Calculated properties

Task: estimate the first-order quasi-harmonic phonons in HSE06 (with r2SCAN's k-mesh correction) result for TiNb3O6 [R-3].
Answer: HSE06 volume at 300 K including vibrational effects 13.03 Å3/atom and fraction of the positive contribution to thermal expansion canceled by modes with negative Grüneisen parameters at 300 K (HSE06) 1 %

Task: estimate the r2SCAN+rVV10 result for RbKSi6As6 [Cm].
Answer: formation energy per atom -0.3 eV/atom

Q: What does r²SCAN give for RaNbO3 [P63/mmc]?
A: The width of the transparency window above the lowest plasmon is 0.00 eV, the width of the hyperbolic energy window is 0.00 eV, the chroma in the L*a*b* color space is 11, the color coordinate L* is 35, the a* value is 8 and the yellowness (b*) is -6.

Q: What does GGA-PBEsol give for α-WB [I41/amd]?
A: The formation energy per atom is -0.4 eV/atom.
Experiment gives it a formation enthalpy of -63 kJ/mol (α, tetragonal Bg α-MoB-type, 298 K).

Task: estimate the r2SCAN, from the Fermi surface result for Ag5Zn4Al [R-3m].
Answer: average plasma frequency ω_p 8.82 eV

Task: estimate the r²SCAN result for Sn5Sb6 [R-3m].
Answer: incompressibility 52 GPa

Q: What does r²SCAN give for SnTe3O8 [Ia-3]?
A: The electron effective mass in the lightest direction is 1.17 m_0, the m*_e along the heaviest axis is 1.17 m_0, the CB to CB+1 separation ΔE at the CBM k-point is 0.37 eV, the minimum interband spacing to the next-higher band over near-edge electron states is 0.18 eV, the energy of the lowest opposite-spin conduction state above the conduction band minimum is 0.00 eV and the minimum eigenvalue of the hole effective-mass tensor is 13.07 m_0.

Q: What does Boltzmann equation in r2SCAN give for Li3Be3As2P [Cmme]?
A: The wave-like tunneling fraction of the lattice thermal conductivity at 300 K from the Boltzmann transport equation with r2SCAN is 7.87 %, the ratio of the largest to the smallest principal lattice thermal conductivity at 300 K calculated with r2SCAN is 2, the lattice thermal conductivity along the least conductive direction at 300 K (r2SCAN) is 3.00 W/m·K, the mean phonon Γ/ω (r2SCAN, 300 K) is 3.2 % and the lattice thermal conductivity (κ_xx + κ_yy + κ_zz)/3 at 300 K (r2SCAN, BTE) is 4.51 W/m·K.